Q: What does r²SCAN+rVV10 shifted to the HSE06 gap give for OsOF4 (No. 14)?
A: The lowest photon energy with direct absorption coefficient α_dir ≥ 10 μm⁻¹ is 3.18 eV.

Q: What does r²SCAN+rVV10 shifted to the HSE06 gap give for C26H6F4N4S4 (No. 2)?
A: The lowest photon energy with direct absorption coefficient α_dir ≥ 10 μm⁻¹ is 1.05 eV and the α at 589 nm (direct transitions only) is 24 per μm.

Task: estimate the r²SCAN+rVV10 shifted to the HSE06 gap result for C12H10Cd2N16 (No. 2).
Answer: lowest photon energy with direct absorption coefficient α_dir ≥ 10 μm⁻¹ 3.35 eV

Q: What does r²SCAN+rVV10 shifted to the HSE06 gap give for CsBiMnSe3 (No. 63)?
A: The lowest photon energy with direct absorption coefficient α_dir ≥ 10 μm⁻¹ is 2.81 eV.